We ran SOGGA11 on CdHg3ZnTe5 in R3m and found that its calculated lowest direct band-gap energy E_dir is 0.452 eV.

We ran HSE06 on Ti3Ru in Immm and found that its volume is 15.6 A^3/atom.

When In4PAsBi2 in P-42m, tetragonal is calculated with SG4, the calculated E_gap is 0.00 eV.

When PtSrGe3 in I4mm, tetragonal (at 5 GPa) is calculated with HSE12 (remark: without LO-TO splitting), the highest Γ-point phonon frequency is 248 1/cm.